DFT results

crystal, system, theory, remark, Mo–N separation at the saddle point for the bond that breaks [angstrom], minimum possible magnitude of the transition state's imaginary frequency [1/cm]
bare TiSi2 (C54) (001), "reaction Mo(NtBu)2(NMe2)2 → Mo(NtBu)(NMe2)2* + NtBu* (Mo(NtBu)2(NMe2)2 = bis(tert-butylimido)bis(dimethylamido)molybdenum), 1.57 nm² of surface per supercell", r2SCAN+rVV10, other bonds change too; the slab has a lower form, 2.92, 49